Simulation summary

[transition-state theory on rev-vdW-DF2//r2SCAN+rVV10] otherwise clean Si(001)-(2×1) surface, reaction Cl* + H* → HCl(g) (recombinative desorption) at the two atoms of one dimer (Si-Cl and C-H), surface cell area 2.36 nm² (remark: r2SCAN+rVV10 missed its lab check on barriers; the products lie above the transition state): decadic logarithm of the kinetic constant for passing over the barrier, k in s⁻¹, at 400 °C = -6.0, decadic logarithm of the kinetic constant for passing over the barrier, k in s⁻¹, at 600 °C = -1.4, decadic logarithm of the kinetic constant for passing over the barrier, k in s⁻¹, at 800 °C = 1.5, decadic logarithm of the kinetic constant for passing over the barrier, k in s⁻¹, at 1000 °C = 3.5